Calculated properties

Q: What does HSE06 hybrid DFT give for interstitial O atom in the vicinity of the a-HfO2/a-In3GaZn2O8 interface (1.4 Å into the amorphous HfO2 from interface 2, bonded to 2 Hf + 1 O at charge 0, bonded to 2 Hf + 1 Zn at charge -2) (remark: one site in one model; the defect moves or rebonds away from this site; this method missed its lab check)?
A: The isotropic 17O hyperfine parameter at the most spin-polarized atom in charge state -1 is -43.5 MHz.

Task: estimate the HSE06 hybrid DFT result for a vacant Ga site holding 3 added H near the interface between amorphous Al2O3 and the amorphous InGaZnO4 beneath it (2.2 Å into the amorphous InGaZnO4 from interface 1) (remark: one site in one model; this method missed its lab check).
Answer: isotropic 17O hyperfine parameter at the most spin-polarized atom in charge state +4 -45.2 MHz

Q: What does HSE06 hybrid DFT give for an O vacancy with Mg in place of Hf beside it near the interface of amorphous HfO2 on amorphous In2O3 (0.6 Å into the amorphous In2O3 from interface 1) (remark: one site in one model; this method missed its lab check)?
A: The isotropic 17O hyperfine parameter at the most spin-polarized atom in charge state +1 is -50.7 MHz.

Q: What does HSE06 hybrid DFT give for interstitial O atom in the vicinity of the a-HfO2/a-InGa3Zn2O8 interface (1.0 Å into the amorphous InGa3Zn2O8 from interface 2, bonded to 1 Hf + 1 In + 2 O at charge +2, bonded to 2 Hf + 1 In at charge -2) (remark: one site in one model; the defect moves or rebonds away from this site; this method missed its lab check)?
A: The isotropic 17O hyperfine parameter at the most spin-polarized atom in charge state -1 is -62.7 MHz.

Q: What does HSE06 hybrid DFT give for interstitial O atom in the vicinity of the a-Al2O3/a-In3GaZn2O8 interface (3.4 Å into the amorphous In3GaZn2O8 from interface 2, bonded to 1 In + 1 O + 1 Zn at charge 0, bonded to 1 In + 2 Zn at charge -2) (remark: one site in one model; this method missed its lab check)?
A: The isotropic 17O hyperfine parameter at the most spin-polarized atom in charge state -1 is -57.1 MHz.